Calculated properties

Q: What does PBE give for AgCuO (space group Cmme, #67) (uniaxial [001] strain of +3.6%)?
A: The first-shell Cu bond distance (max.) is 1.830 Å.

Q: What does GLLB-SC give for SnGeSi2O8 (space group P3, #143) (+1.6% equibiaxial strain in (0001))?
A: The calculated lowest direct bandgap is 6.709 eV.

Task: estimate the PBE result for NaCu3OS (space group R3m, #160).
Answer: min. optical phonon freq. at Γ (imag. as negative) 71.88 1/cm, average ε∞ 5.190 and long-wavelength refractive index n∞ averaged over polarisation directions 2.278

Task: estimate the GLLB-SC result for a two-dimensional (2D) nanosheet of hafnium disulfide (HfS2).
Answer: calculated lowest direct bandgap 3.240 eV

Task: estimate the HSE06@PBE result for Cd5ZnS3Se3 (space group P3m1) (-1% biaxial strain in the (0001) plane).
Answer: calculated band gap 1.45 eV

Task: estimate the PBEsol result for 2H-CuScO2 (space group P63/mmc) (remark: without LO-TO splitting).
Answer: maximum zone-center phonon frequency (no LO-TO splitting) 740 1/cm

Q: What does PBEsol give for Cs2FCl (space group P4/mbm)?
A: The cell volume per atom is 30.7 Å3/atom.

Q: What does PBE give for CdCuAl4O8 (space group F-43m)?
A: The maximum site-projected spin moment is 0.597 μB.